{"formula": "monoclinic C12H6N2O2S2", "sg": "P2_1/c", "case": "P = 2 GPa", "xc": "HSE06+D3(BJ)", "remark": "doubtful", "direction-averaged hole mass m_h (harmonic mean) [m0]": 4.777}
{"formula": "orthorhombic Pb3 S4 Sn1", "sg": "Pmm2", "xc": "rev-vdW-DF2", "a-axis length [Å]": 4.185, "cell length b [Å]": 8.370, "cell length c [Å]": 5.964, "D_calc [g/cm3]": 6.903, "average nearest-neighbour interatomic distance [Å]": 2.883, "minimum first-shell distance around Sn [Å]": 2.727}
{"formula": "Mg4ZrAg5", "sg": "P4/mmm", "case": "-1% biaxial strain in the (110) plane", "xc": "DFT (LDA)", "DOS within ~0.2 eV of E_F [states/eV per atom]": 0.479}
{"formula": "orthorhombic As1 B1 Ga1 N1", "sg": "Pmm2", "xc": "RPA@r2SCAN", "ΔH_f [eV per atom]": -0.03}
{"formula": "tetragonal Pt3 Rh1 Si4 Sr2", "sg": "P-4m2", "xc": "DFT-PBEsol", "elastic stiffness coefficient c33 [GPa]": 194.9, "elastic stiffness coefficient c44 [GPa]": 73.53, "Hill-averaged Poisson ratio": 0.325, "longitudinal sound velocity v_l (polycrystalline) [km s⁻¹]": 4.669, "S-wave velocity of the polycrystalline material [km s⁻¹]": 2.377, "Debye temperature derived from elastic moduli [K]": 304.5}
{"formula": "tetragonal Bi2 O1 S2", "sg": "P4/nmm", "case": "(001) in-plane biaxial strain of -1.5%", "xc": "rev-vdW-DF2", "mean atomic volume [A^3/atom]": 21.6}
{"formula": "rhombohedral Bi4 Hg1 In4 Te1", "sg": "R3m", "xc": "MACE-MPA-0 (machine-learned potential)", "lowest zone-centre optic mode frequency (negative when imaginary) [cm^-1]": 17.71}
{"formula": "hexagonal Co3 Ni1", "sg": "P-6m2", "xc": "PET-OMat-S (machine-learned potential)", "mean atomic volume [A^3/atom]": 10.8}
{"formula": "monoclinic Fe1 Ni1 Pd1 Pt1", "sg": "P2/m", "xc": "WC", "net magnetic moment μ [Bohr magnetons per atom]": 1.09}
{"formula": "SiGeO4", "sg": "I-4", "case": "+3.6% shear strain between [100] and [001]", "xc": "SevenNet-l3i5 (machine-learned potential)", "ΔE vs. the undeformed cell [meV/atom]": 1.582, "stress in shear [GPa]": 0.881}
{"formula": "Eu3GaP3", "sg": "Cmce", "xc": "PBE+U", "highest spin moment of any atom [μ_B]": 6.730}
{"formula": "NbMoSe4", "sg": "P-3m1", "case": "+0.75% uniaxial strain along [11-20]", "xc": "rev-vdW-DF2", "calculated band gap E_g [eV]": 0.00}
{"formula": "orthorhombic C1 F3 I1", "sg": "Cmce", "case": "P = 0.5 GPa", "xc": "HISS", "calculated lowest direct bandgap [eV]": 5.208, "direction-averaged hole mass m_h (harmonic mean) [m0]": 1.610}
{"formula": "Na2AlH5", "sg": "P4/mmm", "case": "+2.4% biaxial strain in the (110) plane", "xc": "DFT-HSE06", "calculated band gap E_g [eV]": 2.84}
{"formula": "monoclinic Ac1 La1 Se1 Te3 Tl2", "sg": "C2/m", "case": "(001) in-plane biaxial strain of +0.5%", "xc": "DFT-r2SCAN", "mean atomic volume [A^3/atom]": 38.4}
{"formula": "orthorhombic H1 La2 Li1 O3", "sg": "Immm", "xc": "WC", "mean atomic volume [A^3/atom]": 12.2}
{"formula": "orthorhombic Al1 B1 N2", "sg": "Pca2_1", "case": "(001) in-plane biaxial strain of +1.5%", "xc": "PET-OMAD-S (machine-learned potential)", "ΔE vs. the undeformed cell [meV/atom]": 6.026, "half-trace of the in-plane stress tensor (compression negative) [GPa]": 8.010}
{"formula": "monoclinic As2 Fe1 Ni1 Zr4", "sg": "Pm", "xc": "DFT-PBEsol", "ΔH_f [eV per atom]": -0.83}
{"formula": "tetragonal Au2 Cr1 Pd9", "sg": "P4/mmm", "xc": "DFT-PBEsol", "net magnetic moment μ [Bohr magnetons per atom]": 0.25}
{"formula": "orthorhombic Ru1 Ta5", "sg": "Cmmm", "xc": "DFT-r2SCAN", "DOS within ~0.2 eV of E_F [states/eV per atom]": 0.779}
{"formula": "n-butane (C4H10)", "case": "P = 3 GPa", "xc": "HSE06+D3", "calculated band gap E_g [eV]": 9.01}
{"formula": "tetragonal Co2 Fe5 Ni1 Pt2", "sg": "P4mm", "case": "(100) in-plane biaxial strain of -1.2%", "xc": "DFT-PBEsol", "mean atomic volume [A^3/atom]": 11.8}
{"formula": "W2TaSe6", "sg": "Cm", "xc": "mBEEF", "DOS within ~0.2 eV of E_F [states/eV per atom]": 0.381}
{"formula": "Co4AgFe", "sg": "Pmm2", "xc": "EAM (force field)", "lowest zone-centre optic mode frequency (negative when imaginary) [cm^-1]": 79.48}